First-principles data

Compound; Symmetry; Case; Functional; Remark; Result
wurtzite-phase Al0.67Sc0.33N(0001) layer between two platinum (111) contacts held at the same potential; -; 8 cation planes thick, ordered alloy with zigzag chains of the rarer cation, fcc Pt strained to fit the film, abrupt single-domain model, with 1/3 N removed for each outermost cation at its top interface, polarized toward the top interface; r²SCAN+rVV10; not checked against measurements; out-of-plane electric field in the film (negative if it opposes the polarization) -7.4 MV/cm
Al2O3 (amorphous, 7.2 surface OH per nm²); -; "C atom (in a molecule with no bond to the surface; bonded to 3 H and Si; C-Si 1.86 Å; one of 2 alike) of intact adsorbed SiMe3Cl, θ = 0.90 nm⁻²"; PBEsol ΔSCF on r²SCAN+rVV10 geometries; "not checked against measurements; one small patch, and a learned potential made the glass; the surface is metastable, as it has a lower form; at best metastable, as a reacted form is lower"; core-level C 1s binding-energy shift (relative to C bonded to 3 H and Si in gaseous SiMe3Cl) -0.96 eV
amorphous InGaZnO4 cooled from the melt at 3 K/ps; -; "O atom (bonded to 1 In and 2 Ga; 3.81 Å from the defect) at interstitial H (charge -1; as a hydroxyl; nearest metals Ga at 2.4 Å, In at 2.7 Å, Ga at 2.7 Å, In at 2.9 Å and Ga at 3.2 Å)"; r2SCAN; "not checked against measurements; a learned potential made the glass; it may ionize in a larger cell; metals trap two of the electrons, and in HSE06 such forms are almost never as stable as charge +1; without the cell's charged background, about 0.2 eV higher per unit of positive charge; with the core hole its sign may differ"; "initial-state O 1s binding-energy shift (relative to its element's mean in the defect-free film) -0.11 eV; initial-state O 1s binding-energy shift (relative to the same atom without the defect) -0.03 eV"
gas-phase reaction AgEt → AgH + C2H4; -; -; PBE0-D3(BJ); not checked against measurements; "reaction enthalpy at 298 K 99.9 kJ/mol; reaction entropy at 298 K and 1 bar 127 J/(mol K)"
amorphous SiO2 with 4.1 OH per nm²; -; intact adsorbed GaEt3, coverage 0.69 per nm²; r²SCAN on r²SCAN+rVV10 geometries; "one small patch, and a learned potential made the glass; the surface is metastable, as it has a lower form"; shift of the vacuum level by the adsorbate (relative to the adsorbate-free surface) 0.40 eV
gaseous RhH(CO)3⁺; -; doublet, cation of: tricarbonylhydridorhodium; ωB97X-D3(BJ); -; "zero-point energy 0.882 eV; lowest harmonic wavenumber 74 cm-1; highest harmonic wavenumber 2337 cm-1"
gas-phase dissociative electron attachment e⁻ + Hf(OMe)4 → Hf(OMe)3 + OCH3⁻; -; -; B2GP-PLYP-D3(BJ)//ωB97X-D3(BJ); not checked against measurements; thermochemical threshold energy at 0 K 3.66 eV
free-standing HfO2(111) (cubic P-43m parent phase, thickness of 5 cation layers); -; at +1.5% biaxial strain, bare, held to its symmetry; r²SCAN+rVV10; "not checked against measurements; keeps its phase only while its symmetry is held"; "mean bond length of O bound to 3 cations (at the polarization's positive face) 2.23 Å; mean Bader charge of O bound to 3 cations (at the polarization's positive face) -1.35 e; mean bond length of O bound to 4 cations (at the polarization's positive face) 2.20 Å; mean Bader charge of O bound to 4 cations (at the polarization's positive face) -1.33 e"
gas-phase reaction [AlEt3]2 → 2 AlEt3; -; -; ωB97M(2)//PBE0-D3(BJ); -; dissociation enthalpy at 298 K 88.1 kJ/mol
TiN(111) surface with a full O monolayer at bulk-continuation N sites, one in three O present as O-H; -; reaction O-H* + WF6 → O-WF5* + HF, 0.93 nm² supercell; r²SCAN+rVV10; this method missed its lab check on barriers; transition-state energy (relative to the separated reactants) -0.34 eV
CTi2Tl; P63/mmc; after r2SCAN structural relaxation; LAK + Boltzmann transport with a constant mean free path; "the same calculation in r2SCAN missed its lab check; so anisotropic that a polycrystal's value can lie far from the mean"; "ordinary weak-field Hall coefficient at 295 K (negative if electron-like) (field along a) 2.59 ×10⁻¹⁰ m³/C; ordinary weak-field Hall coefficient at 295 K (negative if electron-like) (field along c) 4.64 ×10⁻¹⁰ m³/C; ordinary weak-field Hall coefficient at 295 K (negative if electron-like) (averaged over directions) 3.27 ×10⁻¹⁰ m³/C"
surface step CH3NCH* + O* → CH3NC* + OH* on the (111) face of molybdenum; -; -; rev-vdW-DF2; this method missed its lab check; activation barrier from the separately adsorbed reactants 0.77 eV